Computed values

solid Eu(C2H12B2N)3(thf) (C2H12B2N has SMILES [BH3-][N+]([BH3-])(C)C), molecular crystal, space group Pca21, 8 formula units per primitive cell, an ordered model of a disordered crystal
functional: r²SCAN-D4//rev-vdW-DF2
remark: the same calculation in rev-vdW-DF2 missed its lab check on differences between like compounds
electronic sublimation energy (no vibrational corrections): 115.8 kJ mol⁻¹
estimated sublimation enthalpy ΔH_sub at 298 K (static ΔE_sub − 2RT): 110.9 kJ mol⁻¹
dispersion component (D4) of the static energy of sublimation: 78.8 kJ mol⁻¹

solid Ni(C9H21Si2)2 (C9H21Si2 has SMILES C[Si](C)(C)C=C[CH-][Si](C)(C)C), molecular crystal, space group P21/c, 4 formula units per primitive cell, an ordered model of a disordered crystal
functional: rev-vdW-DF2
remark: this method missed its lab check on differences between like compounds; this functional's sublimation energies depend on the pseudopotentials
electronic sublimation energy (no vibrational corrections): 127.6 kJ mol⁻¹
estimated sublimation enthalpy ΔH_sub at 298 K (static ΔE_sub − 2RT): 122.6 kJ mol⁻¹
energy cost of breaking up the lattice into free molecules without geometry relaxation: 131.6 kJ mol⁻¹
energy change on relaxing an isolated molecule from its crystal geometry: -4.1 kJ mol⁻¹

sublimation Zr2(C12H22N2Si2)2(NMe2)4(s) → Zr2(C12H22N2Si2)2(NMe2)4(g), molecular crystal, space group C2/c, Z = 2 in the primitive cell
functional: rev-vdW-DF2
remark: this method missed its lab check on differences between like compounds; this functional's sublimation energies depend on the pseudopotentials
electronic sublimation energy (no vibrational corrections): 202.9 kJ mol⁻¹
estimated sublimation enthalpy ΔH_sub at 298 K (static ΔE_sub − 2RT): 198.0 kJ mol⁻¹
energy cost of breaking up the lattice into free molecules without geometry relaxation: 211.6 kJ mol⁻¹
energy change on relaxing an isolated molecule from its crystal geometry: -8.6 kJ mol⁻¹

solid Co(C10H16)(C5Me5) (C10H16 has SMILES CC1=C(C)C(C)C(C)=C1C), molecular crystal, space group Pbca, 8 formula units per primitive cell, hypothetical packing copied from the Rh analogue
functional: rev-vdW-DF2
remark: this method missed its lab check on differences between like compounds; this functional's sublimation energies depend on the pseudopotentials
electronic sublimation energy (no vibrational corrections): 106.3 kJ mol⁻¹
estimated sublimation enthalpy ΔH_sub at 298 K (static ΔE_sub − 2RT): 101.4 kJ mol⁻¹
energy cost of breaking up the lattice into free molecules without geometry relaxation: 110.6 kJ mol⁻¹
energy change on relaxing an isolated molecule from its crystal geometry: -4.2 kJ mol⁻¹

solid Li4Na4(OtBu)8, molecular solid, SG P21, 4 f.u./primitive cell
functional: rev-vdW-DF2
remark: this method missed its lab check on differences between like compounds; this functional's sublimation energies depend on the pseudopotentials
electronic sublimation energy (no vibrational corrections): 155.8 kJ mol⁻¹
estimated sublimation enthalpy ΔH_sub at 298 K (static ΔE_sub − 2RT): 150.8 kJ mol⁻¹
energy cost of breaking up the lattice into free molecules without geometry relaxation: 165.0 kJ mol⁻¹
energy change on relaxing an isolated molecule from its crystal geometry: -9.2 kJ mol⁻¹

sublimation 1/2 In2(dmae)2(Me)4(s) → InC6H16NO(g), molecular crystal, space group Pna21
functional: PBE0-D4//rev-vdW-DF2
remark: the same calculation in rev-vdW-DF2 missed its lab check on differences between like compounds
electronic sublimation energy (no vibrational corrections): 128.2 kJ mol⁻¹
ΔH_subl at T = 298 K: 122.9 kJ mol⁻¹

solid Cr(C7H5F3)(C7H5N) (C7H5F3 has SMILES FC(F)(F)c1ccccc1, C7H5N has SMILES N#Cc1ccccc1), molecular crystal, space group P21/c, 4 formula units per primitive cell
functional: r²SCAN-D4//rev-vdW-DF2
remark: the same calculation in rev-vdW-DF2 missed its lab check on differences between like compounds
electronic sublimation energy (no vibrational corrections): 106.0 kJ mol⁻¹
ΔH_subl at T = 298 K: 100.7 kJ mol⁻¹
dispersion component (D4) of the static energy of sublimation: 57.3 kJ mol⁻¹

sublimation Al2(C17H32N3)2(OMe)2(Me)2(s) → Al2(C17H32N3)2(OMe)2(Me)2(g) (C17H32N3 has SMILES CCN(CC)C(=NC1CCCCC1)[N-]C1CCCCC1), molecular crystal, space group C2/c, Z = 2 in the primitive cell
functional: rev-vdW-DF2
remark: this method missed its lab check on differences between like compounds; this functional's sublimation energies depend on the pseudopotentials
electronic sublimation energy (no vibrational corrections): 215.6 kJ mol⁻¹
ΔH_subl at T = 298 K: 215.5 kJ mol⁻¹
energy cost of breaking up the lattice into free molecules without geometry relaxation: 225.5 kJ mol⁻¹
energy change on relaxing an isolated molecule from its crystal geometry: -9.9 kJ mol⁻¹

solid Al(C13H30N3S)(Me)2 (C13H30N3S has SMILES CC(C)(C)N=S(C)(=NC(C)(C)C)[N-]C(C)(C)C), crystalline molecular solid, P21/c, 8 formula units per primitive unit cell, crystallographic disorder removed in the model
functional: PBE0-D4//rev-vdW-DF2
remark: the same calculation in rev-vdW-DF2 missed its lab check on differences between like compounds
electronic sublimation energy (no vibrational corrections): 94.7 kJ mol⁻¹
estimated sublimation enthalpy ΔH_sub at 298 K (static ΔE_sub − 2RT): 89.7 kJ mol⁻¹
dispersion component (D4) of the static energy of sublimation: 103.2 kJ mol⁻¹

solid Mo(C12H10N3)2(NtBu)2 (C12H10N3 has SMILES c1ccc(N=N[N-]c2ccccc2)cc1), molecular crystal, space group P21/c, Z = 4 in the primitive cell
functional: PBE0-D4//rev-vdW-DF2
remark: the same calculation in rev-vdW-DF2 missed its lab check on differences between like compounds
electronic sublimation energy (no vibrational corrections): 162.7 kJ mol⁻¹
estimated sublimation enthalpy ΔH_sub at 298 K (static ΔE_sub − 2RT): 157.7 kJ mol⁻¹
dispersion component (D4) of the static energy of sublimation: 187.4 kJ mol⁻¹

sublimation In2(C5H9O2)2(C4H9)4(s) → In2(C5H9O2)2(C4H9)4(g) (C5H9O2 has SMILES [O-]CC1CCCO1, C4H9 has SMILES [CH2-]C(C)C), molecular crystal, SG P-1, 1 f.u./primitive cell, hypothetical structure modeled on the Al analog
functional: rev-vdW-DF2
remark: this method missed its lab check on differences between like compounds; this functional's sublimation energies depend on the pseudopotentials
electronic sublimation energy (no vibrational corrections): 170.1 kJ mol⁻¹
ΔH_subl at T = 298 K: 167.3 kJ mol⁻¹
energy cost of breaking up the lattice into free molecules without geometry relaxation: 175.9 kJ mol⁻¹
energy change on relaxing an isolated molecule from its crystal geometry: -5.8 kJ mol⁻¹

solid Fe(C10H16NO)(C5H5) (C10H16NO has SMILES CC([c-]1ccc(CO)c1)N(C)C), molecular crystal, space group P212121, 4 formula units per primitive cell
functional: rev-vdW-DF2
remark: this method missed its lab check on differences between like compounds; this functional's sublimation energies depend on the pseudopotentials
electronic sublimation energy (no vibrational corrections): 142.4 kJ mol⁻¹
estimated sublimation enthalpy ΔH_sub at 298 K (static ΔE_sub − 2RT): 137.4 kJ mol⁻¹
energy cost of breaking up the lattice into free molecules without geometry relaxation: 149.0 kJ mol⁻¹
energy change on relaxing an isolated molecule from its crystal geometry: -6.6 kJ mol⁻¹

sublimation Ta2(C3H9NSi)2(NMe2)6(s) → Ta2(C3H9NSi)2(NMe2)6(g) (C3H9NSi has SMILES C[Si](C)(C)[N-2]), molecular crystal, space group P-1, Z = 6 in the primitive cell
functional: r²SCAN+rVV10//rev-vdW-DF2
remark: the same calculation in rev-vdW-DF2 missed its lab check on differences between like compounds
electronic sublimation energy (no vibrational corrections): 144.5 kJ mol⁻¹
estimated sublimation enthalpy ΔH_sub at 298 K (static ΔE_sub − 2RT): 139.6 kJ mol⁻¹

solid Hf(C12H24N3)2Cl2 (C12H24N3 has SMILES CC(C)N=C([N-]C(C)C)N1CCCCC1), molecular crystal, space group P-1, Z = 2 in the primitive cell, hypothetical structure based on the Ti analogue
functional: r²SCAN-D4//rev-vdW-DF2
remark: the same calculation in rev-vdW-DF2 missed its lab check on differences between like compounds
electronic sublimation energy (no vibrational corrections): 155.8 kJ mol⁻¹
estimated sublimation enthalpy ΔH_sub at 298 K (static ΔE_sub − 2RT): 150.8 kJ mol⁻¹
dispersion component (D4) of the static energy of sublimation: 100.2 kJ mol⁻¹

sublimation Ir2(cod)2Cl2(s) → Ir2(cod)2Cl2(g), molecular crystal, space group Pbca, Z = 8
functional: rev-vdW-DF2
remark: this method missed its lab check on differences between like compounds; this functional's sublimation energies depend on the pseudopotentials
electronic sublimation energy (no vibrational corrections): 136.7 kJ mol⁻¹
estimated sublimation enthalpy ΔH_sub at 298 K (static ΔE_sub − 2RT): 131.8 kJ mol⁻¹
energy cost of breaking up the lattice into free molecules without geometry relaxation: 139.2 kJ mol⁻¹
energy change on relaxing an isolated molecule from its crystal geometry: -2.5 kJ mol⁻¹

solid Ca(C9H18N)2(tmeda) (C9H18N has SMILES CC1(C)CCCC(C)(C)[N-]1), molecular crystal, space group C2/c, Z = 2 in the primitive cell
functional: rev-vdW-DF2
remark: this method missed its lab check on differences between like compounds; this functional's sublimation energies depend on the pseudopotentials
electronic sublimation energy (no vibrational corrections): 157.4 kJ mol⁻¹
estimated sublimation enthalpy ΔH_sub at 298 K (static ΔE_sub − 2RT): 152.4 kJ mol⁻¹
energy cost of breaking up the lattice into free molecules without geometry relaxation: 160.7 kJ mol⁻¹
energy change on relaxing an isolated molecule from its crystal geometry: -3.3 kJ mol⁻¹